crystal & space group & case & theory & remark & substitutional energy [eV] \\
\hline
V6IrAl intermetallic & Pm-3 & Ag-on-Ir substitution (Ag_Ir), sublattice concentration 1/4 & DFT-PBEsol & - & 3.11 \\
CuPSe & Pnma & Zn-on-Cu substitution (ZnCu), sublattice concentration 1/8 & DFT (LDA) & doubtful: it includes the strain energy of another functional's geometry & -0.36 \\
SrNbNO2 & P4mm & As-on-N substitution (AsN), sublattice concentration 1/8 & SCAN+rVV10 & doubtful: it includes the strain energy of another functional's geometry & 2.82 \\
HfTi2GeO8 & Cm & Bi substituting for Ti (5-fold site), 1 in 6 & DFT-r2SCAN & - & 7.78 \\